* reaction MoH2(EtCp)2* → MoH2(cyclo[C(CH2CH2)CHCHCHCH])(EtCp)* + H* on Mo(110) precovered with 9.1 H per nm², lateral cell area: 1.75 nm²: harmonic transition-state theory on optB88-vdW//rev-vdW-DF2 (remark: the same calculation in rev-vdW-DF2 missed its lab check on clean surfaces' barriers; an adsorbate's ring lies on the surface, and has nearly left its metal; may be too fast, as any rise to the separated fragments isn't counted) log10(k_f/s⁻¹) at 200 °C 2.4, log10(k_f/s⁻¹) at 300 °C 4.0, log10(k_f/s⁻¹) at 400 °C 5.2
* reaction Rh(EtCp)(chd)* + H* → Rh(chd)* + EtCpH* on Rh(100), EtCpH: 1-ethylcyclopentadiene, chd: 1,3-cyclohexadiene: harmonic transition-state theory on rev-vdW-DF2 (remark: this method missed its lab check on barriers; the path may rise further; only an estimate, as no saddle converged) log10 k_fwd (s⁻¹ per site, unit coverages) at 200 °C 11.5, log10 k_fwd (s⁻¹ per site, unit coverages) at 300 °C 11.8, log10 k_fwd (s⁻¹ per site, unit coverages) at 400 °C 12.1, 300 °C reverse rate constant per site at unit coverages, log10(k/s⁻¹) -4.4
* Cl-transfer step from adsorbed Al(CH3)3Cl to the W(110) surface, Al(CH3)3Cl* → Al(CH3)3* + Cl*: harmonic transition-state theory on rev-vdW-DF2 (remark: this method missed its lab check on barriers; a bond is so stretched that an adsorbate may be little more than its pieces; only an estimate, as no saddle converged; further bonds break past the saddle) log10(k_f/s⁻¹) at 200 °C 9.9, log10(k_f/s⁻¹) at 300 °C 10.3, log10(k_f/s⁻¹) at 400 °C 10.6
* reaction AlH(acac)* → Al(acac)* + H* on Al/Ru-terminated RuAl(110), acac: acetylacetonate: harmonic transition-state theory on optB88-vdW//rev-vdW-DF2 (remark: the same calculation in rev-vdW-DF2 missed its lab check on barriers) log10(k_f/s⁻¹) at 200 °C 10.9, log10(k_f/s⁻¹) at 300 °C 11.4, log10(k_f/s⁻¹) at 400 °C 11.7
* Pt(acac)2(a) + O(a) = Pt(acac)(a) + CH3C(O)2CHC(CH3)O(a) on Pt(111), acac: acetylacetonate: harmonic transition-state theory on r²SCAN+rVV10//rev-vdW-DF2 (remark: the same calculation in rev-vdW-DF2 missed its lab check on barriers; the saddle is only one stage's, and another may be higher; DFT didn't follow the whole path) log10 k_fwd (s⁻¹ per site, unit coverages) at 200 °C -6.2, log10 k_fwd (s⁻¹ per site, unit coverages) at 300 °C -3.1, log10 k_fwd (s⁻¹ per site, unit coverages) at 400 °C -0.9, 300 °C reverse rate constant per site at unit coverages, log10(k/s⁻¹) 3.2
* decomposition of Ti(CH3)Cl3* to TiCl3* + CH3* on C54-structured TiSi2(111) with Si termination and a precoverage of 10.3 Cl/nm², lateral cell area: 1.36 nm²: harmonic transition-state theory on optB88-vdW//rev-vdW-DF2 (remark: the same calculation in rev-vdW-DF2 missed its lab check on clean surfaces' barriers; the surface itself rearranges; the layer rearranges into a lower form than its reference; it may split as it lands; the layer has a lower arrangement that the search missed; counts from the reactant's rearranged layer; may include a further rebuilding of the surface; may be too fast, as any rise to the separated fragments isn't counted) log10(k_f/s⁻¹) at 200 °C -0.2, log10(k_f/s⁻¹) at 300 °C 1.9, log10(k_f/s⁻¹) at 400 °C 3.4
* cyclo[C(CH2)CHCHCHCH]* → cyclo[C(CH)CHCHCHCH]* + H* on Ir(100): harmonic transition-state theory on RPBE//rev-vdW-DF2 log10(k_f/s⁻¹) at 200 °C 4.8, log10(k_f/s⁻¹) at 300 °C 6.2, log10(k_f/s⁻¹) at 400 °C 7.2, 300 °C reverse rate constant per site at unit coverages, log10(k/s⁻¹) 7.1, common logarithm of the reaction probability per molecule striking the surface from the gas at 300 °C 0.0
* reaction Al(Me-amd)(C2H5)2* → Al(Me-amd)(C2H5)* + C2H5* on Al-terminated Ni2Al3(10-11), Me-amd: N,N'-dimethylacetamidinate: harmonic transition-state theory on rev-vdW-DF2 (remark: this method missed its lab check on barriers; further bonds break past the saddle) log10(k_f/s⁻¹) at 200 °C 6.5, log10(k_f/s⁻¹) at 300 °C 7.8, log10(k_f/s⁻¹) at 400 °C 8.7, 300 °C reverse rate constant per site at unit coverages, log10(k/s⁻¹) -0.7, common logarithm of the reaction probability per molecule striking the surface from the gas at 300 °C 0.0
* reaction HCOOH* → CHOH* + O* on Ru(0001) precovered with 2.9 TMM per nm², 1.02 nm² cell, tmm: trimethylenemethane: harmonic transition-state theory on RPBE//rev-vdW-DF2 (remark: the barrier may be too high, as the path starts above the reactants' lowest state; the reactant is unbound in this method, so this means little) log10(k_f/s⁻¹) at 200 °C 2.4, log10(k_f/s⁻¹) at 300 °C 4.3, log10(k_f/s⁻¹) at 400 °C 5.6
* the reaction SiH2Cl2* → SiH2Cl* + Cl* on Ni-terminated δ-Ni2Si(100) (axes b < a < c) precovered with 5.7 Cl per nm², 1.05 nm² cell: harmonic transition-state theory on rev-vdW-DF2 (remark: this method missed its lab check on clean surfaces' barriers; the layer rearranges into a higher form than its reference, and a lower one may exist; the barrier may be too high, as the path starts above the reactants' lowest state) log10(k_f/s⁻¹) at 200 °C 4.7, log10(k_f/s⁻¹) at 300 °C 6.1, log10(k_f/s⁻¹) at 400 °C 7.1
* elementary step Ni(CH2CHCH2)2* → Ni(CH2CHCH2)* + CH2CHCH2* on NiSi(111) (Ni/Si termination) precovered with 5.2 Cl per nm², lateral cell area: 1.16 nm²: harmonic transition-state theory on rev-vdW-DF2 (remark: this method missed its lab check on clean surfaces' barriers; the layer rearranges into a higher form than its reference, and a lower one may exist; the search may have missed a lower arrangement of the layer; may be too fast, as any rise to the separated fragments isn't counted) log10(k_f/s⁻¹) at 200 °C 11.6, log10(k_f/s⁻¹) at 300 °C 11.9, log10(k_f/s⁻¹) at 400 °C 12.1, log10 of the reactive uptake coefficient at 300 °C, excluding site blocking by the layer 0.0
* reaction HMe-amd* → Me-amd* + H* on Al/Cu-terminated θ-CuAl2(101), HMe-amd: N,N'-dimethylacetamidine, Me-amd: N,N'-dimethylacetamidinate: harmonic transition-state theory on rev-vdW-DF2 (remark: this method missed its lab check on barriers) log10(k_f/s⁻¹) at 200 °C 6.3, log10(k_f/s⁻¹) at 300 °C 7.3, log10(k_f/s⁻¹) at 400 °C 8.0, 300 °C reverse rate constant per site at unit coverages, log10(k/s⁻¹) 3.1, common logarithm of the reaction probability per molecule striking the surface from the gas at 300 °C 0.0
* reaction CoH(PF3)4* → CoH(PF3)3* + PF3* on Si-terminated CoSi2(111) whose surface already holds 2.7 N(CH3)2 per nm², lateral cell area: 1.49 nm²: harmonic transition-state theory on optB88-vdW//rev-vdW-DF2 (remark: the same calculation in rev-vdW-DF2 missed its lab check on clean surfaces' barriers; may be too fast, as any rise to the separated fragments isn't counted) log10(k_f/s⁻¹) at 200 °C 1.2, log10(k_f/s⁻¹) at 300 °C 3.3, log10(k_f/s⁻¹) at 400 °C 4.8, log10 of the reactive uptake coefficient at 300 °C, excluding site blocking by the layer -4.6
* reaction NiCp(NO)* → Ni(cyclo[CCHCHCHCH])(NO)* + H* on Si-terminated NiSi2(111) precovered with 7.8 H per nm², lateral cell area: 1.15 nm²: harmonic transition-state theory on rev-vdW-DF2 (remark: this method missed its lab check on clean surfaces' barriers; the layer rearranges into a higher form than its reference, and a lower one may exist; the surface itself rearranges; may be too fast, as any rise to the separated fragments isn't counted) log10(k_f/s⁻¹) at 200 °C -1.6, log10(k_f/s⁻¹) at 300 °C 0.9, log10(k_f/s⁻¹) at 400 °C 2.7
* reaction Al(EtCp)Cl* → AlCl* + (EtCp)* on Al/Co-terminated CoAl(110): harmonic transition-state theory on r²SCAN+rVV10//rev-vdW-DF2 (remark: the same calculation in rev-vdW-DF2 missed its lab check on barriers; an adsorbate's ring lies on the surface, and has nearly left its metal; the slab's lower magnetic state isn't used) log10(k_f/s⁻¹) at 200 °C 5.8, log10(k_f/s⁻¹) at 300 °C 7.1, log10(k_f/s⁻¹) at 400 °C 8.0
* reaction Al(N(CH3)2)(iPr-amd)* → Al(N(CH3)2)* + iPr-amd* on Al/Cu-terminated η2-CuAl(001) (axes b < c < a), iPr-amd: N,N'-diisopropylacetamidinate: harmonic transition-state theory on rev-vdW-DF2 (remark: this method missed its lab check on barriers; the barrier may be too low, as DFT didn't follow the whole path; DFT didn't follow the whole path) log10(k_f/s⁻¹) at 200 °C 2.7, log10(k_f/s⁻¹) at 300 °C 4.4, log10(k_f/s⁻¹) at 400 °C 5.5, 300 °C reverse rate constant per site at unit coverages, log10(k/s⁻¹) 2.6
* surface reaction Zr(C2H5)Cl3* → ZrCl3* + C2H5* over Al-terminated D0_23-ZrAl3(110): harmonic transition-state theory on rev-vdW-DF2 (remark: this method missed its lab check on barriers) log10(k_f/s⁻¹) at 200 °C 7.7, log10(k_f/s⁻¹) at 300 °C 8.9, log10(k_f/s⁻¹) at 400 °C 9.7, 300 °C reverse rate constant per site at unit coverages, log10(k/s⁻¹) 11.1
* reaction Sc(acac)3* → Sc(CH3C(O)CHC(CH2)O)(acac)2* + H* on Al/Sc-terminated Al3Sc(111) precovered with 10.3 Sc per nm², 2.03 nm² cell, acac: acetylacetonate: harmonic transition-state theory on rev-vdW-DF2 (remark: this method missed its lab check on clean surfaces' barriers; the surface itself rearranges; it may split as it lands; may be too fast, as any rise to the separated fragments isn't counted) log10(k_f/s⁻¹) at 200 °C 8.0, log10(k_f/s⁻¹) at 300 °C 8.9, log10(k_f/s⁻¹) at 400 °C 9.5
* MoF5* → MoF4* + F* step on Si-terminated t-MoSi2(112) at a N(CH3)2 precoverage of 3.2 nm⁻², lateral cell area: 1.24 nm²: harmonic transition-state theory on rev-vdW-DF2 (remark: this method missed its lab check on clean surfaces' barriers; an adsorbed state may be short-lived; it may split as it lands; no saddle, as the path falls straight to the products; may be too fast, as any rise to the separated fragments isn't counted; further bonds break past the saddle) log10(k_f/s⁻¹) at 200 °C 10.7, log10(k_f/s⁻¹) at 300 °C 11.0, log10(k_f/s⁻¹) at 400 °C 11.2
* reaction NiCp(NO)* → Ni(cyclo[CCHCHCHCH])(NO)* + H* on Al/Ni-terminated NiAl(110) precovered with 12.8 Al per nm², lateral cell area: 0.94 nm²: harmonic transition-state theory on rev-vdW-DF2 (remark: this method missed its lab check on clean surfaces' barriers; the surface itself rearranges; the barrier may be too low, as DFT didn't follow the whole path; may be too fast, as any rise to the separated fragments isn't counted) log10(k_f/s⁻¹) at 200 °C -3.4, log10(k_f/s⁻¹) at 300 °C -0.6, log10(k_f/s⁻¹) at 400 °C 1.4, common logarithm of the reaction probability per molecule striking the surface from the gas at 300 °C 0.0
* cyclo[CH(SiI)CHCHCHCH]* + * → cyclo[CH(Si)CHCHCHCH]* + I* on Si-terminated ZrSi2(021), Miller indices referred to axes with c < a < b: harmonic transition-state theory on r²SCAN+rVV10//rev-vdW-DF2 (remark: the same calculation in rev-vdW-DF2 missed its lab check on barriers) log10(k_f/s⁻¹) at 200 °C 10.1, log10(k_f/s⁻¹) at 300 °C 10.9, log10(k_f/s⁻¹) at 400 °C 11.4, 300 °C reverse rate constant per site at unit coverages, log10(k/s⁻¹) 1.3
* SiH2I2* dissociation into SiHI2* and H* on Si-terminated NbSi2(10-12) with 6.5 preadsorbed Br atoms per nm², lateral cell area: 1.53 nm²: harmonic transition-state theory on rev-vdW-DF2 (remark: this method missed its lab check on clean surfaces' barriers; the surface itself rearranges; the layer rearranges into a higher form than its reference, and a lower one may exist; the barrier may be far too high, as the top wasn't joined to the reactant; no saddle, as the path falls straight to the products) log10(k_f/s⁻¹) at 200 °C 1.0, log10(k_f/s⁻¹) at 300 °C 3.0, log10(k_f/s⁻¹) at 400 °C 4.4, 300 °C reverse rate constant per site at unit coverages, log10(k/s⁻¹) 5.4, log10 of the reactive uptake coefficient at 300 °C, excluding site blocking by the layer -10.4
* the reaction Hf(NH3)F4* → Hf(NH2)(HF)F3* on Hf/N-terminated HfN(100): harmonic transition-state theory on rev-vdW-DF2 (remark: this method missed its lab check on barriers) log10(k_f/s⁻¹) at 200 °C -3.1, log10(k_f/s⁻¹) at 300 °C -0.4, log10(k_f/s⁻¹) at 400 °C 1.5, log10 of the reverse rate constant in s⁻¹ at 300 °C 12.1